First-principles data

GeNTe (C2/m), (0 0 1) facet, terminated by Te over Ge, from the bulk band edges; r2SCAN+rVV10; ionization energy 4.12 eV
CuSrSeF (P4/nmm), (1 0 1) facet, terminated by Se over CuF, from the bulk band edges; HSE06; ionization energy 4.91 eV
La3MnAlS7 (P63), (10-10) surface, ending in half a plane of Mn over S, from the bulk band edges; HSE06; ionization energy 5.38 eV
SrCaSi (Pnma), (101) surface, ending in SrSi over Sr, from the bulk band edges; HSE06; ionization energy 3.04 eV
InMnF3 (P-1), (0 0 1) facet, terminated by In over F, from the bulk band edges; r2SCAN+U+rVV10; ionization energy 4.54 eV
InCrO4F (C2/m), (001) surface, ending in F over InO2, from the bulk band edges; HSE06; ionization energy 10.42 eV
CoPSe (cobalt phosphoselenide) (Pbca), (0 1 0) facet, terminated by Se over CoP, from the bulk band edges; HSE06; ionization energy 5.86 eV
CdNaSb (Pnma), (1 0 0) facet, terminated by Na over Cd, from the bulk band edges; r2SCAN+rVV10; ionization energy 2.92 eV
SrAlB3O7 (Cmme), (110) surface, ending in half a plane of BO over O, from the bulk band edges; r2SCAN; ionization energy 7.87 eV
BiNiO5As (P-1), (0 0 1) facet, terminated by a half layer of BiO over a half layer of BiO and O, from the bulk band edges; r2SCAN+U; ionization energy 5.65 eV
KPb2Br5 (I4/mcm), (001) surface, ending in half a plane of K over 2 Br, from the bulk band edges; r2SCAN+rVV10; ionization energy 5.79 eV
Au3Y3Sb4 (I-43d), (1 0 0) facet, terminated by YAu over 2 Sb, from the bulk band edges; r2SCAN; ionization energy 4.97 eV
V2O3(OH)2 (C2/m), (20-1) surface, ending in half a plane of O over H, from the bulk band edges; HSE06; ionization energy 7.83 eV
AgTa2F12 (P-1), (001) surface, ending in F over F and TaF, from the bulk band edges; r2SCAN+rVV10; ionization energy 9.40 eV
Fe4O5 (Cmcm), (0 0 1) facet, terminated by O over Fe and O, from the bulk band edges; r2SCAN+U; ionization energy 5.55 eV
Zn3Ba2As2O2 (I4/mmm), (1 0 1) facet, terminated by ZnO over As, from the bulk band edges; r2SCAN; ionization energy 4.39 eV
ZrPtSn (F-43m), (100) surface, ending in half a plane of Pt over ZrSn, from the bulk band edges; r2SCAN; ionization energy 4.69 eV
Fe2Rb8O7 (P2_1/c), (1 1 0) facet, terminated by Rb over Rb, from the bulk band edges; HSE06; ionization energy 2.79 eV
SnLi2Se3 (Cc), (1 1 -1) facet, terminated by a half layer of Se over Sn, from the bulk band edges; r2SCAN+rVV10; ionization energy 6.83 eV
SnF4 (I4/mmm), (001) surface, ending in half a plane of F over SnF2, from the bulk band edges; HSE06; ionization energy 12.58 eV
ZrS3 (zirconium trisulfide) (Cmcm), (1 3 0) facet, terminated by S over S (out of ZrS), Zr (out of ZrS), S and S, from the bulk band edges; r2SCAN+rVV10; ionization energy 5.88 eV
delafossite CuSmO2, (01-15) facet, terminated by a half layer of SmO2 over Cu, from the bulk band edges; r2SCAN (remark: 4f levels left out); ionization energy 5.18 eV
VCu3Te3Se (R3m), (0001) facet, terminated by V over 3 Te, from the bulk band edges; r2SCAN; ionization energy 4.26 eV
Bi3AsS6 (P2_1/m), (1 0 -2) facet, terminated by S over S and BiAsS2, from the bulk band edges; r2SCAN+rVV10; ionization energy 5.76 eV
Rb8ZrMo6O24 (C2/m), (110) surface, ending in O over Rb and 2 O, from the bulk band edges; HSE06; ionization energy 7.69 eV
GaInZn4O7 (P6_3/mmc), (11-20) facet, terminated by GaInZn4O7 over GaInZn4O7, from the bulk band edges; r2SCAN; ionization energy 6.08 eV
Rb3Sb2Br9 (P-3m1), (10-10) facet, terminated by a half layer of RbBr over 2 Br, from the bulk band edges; r2SCAN+rVV10; ionization energy 5.44 eV
post-perovskite magnesium metagermanate, (0 2 1) facet, terminated by a half layer of Ge over O, from the bulk band edges; r2SCAN; ionization energy 7.41 eV
stannite Cu2CdSiTe4 (I-42m), (110) surface, ending in Te over 2 Cu, from the bulk band edges; HSE06; ionization energy 5.81 eV
AlGaInSb3 (Imm2), (0 0 1) facet, terminated by a half layer of In over Sb and Al, from the bulk band edges; HSE06; ionization energy 4.51 eV
GaYF6 (Fm-3m), (1 1 0) facet, terminated by 2 F over YGaF2, from the bulk band edges; HSE06; ionization energy 11.84 eV
ScCaS2F (P4/nmm), (1 0 0) facet, terminated by ScCaS2F over ScCaS2F, from the bulk band edges; r2SCAN; ionization energy 6.45 eV